Calculated properties

Compound	Space group	Method	Result
Co2InGa	P4/mmm	r2SCAN meta-GGA	number of electrons in occupied 3d states per Co atom 8.0; Co 3d-band center vs. EF (occupied states) -1.88 eV; number of electrons in occupied 5s states per In atom 1.0; In 5s-band center vs. EF (occupied states) -6.96 eV; number of electrons in occupied 5p states per In atom 2.3; In 5p-band center vs. EF (occupied states) -4.37 eV
La2AgSi	Amm2	r2SCAN meta-GGA	ωp 2.17 eV; root-mean-square Fermi velocity 2.87 ×10⁵ m/s; ρ0λ product 34.4 ×10⁻¹⁶ Ω m²; lowest Drude plasma frequency 1.83 eV; ωp,max 2.36 eV; ρ0λ along the best axis 28.8 ×10⁻¹⁶ Ω m²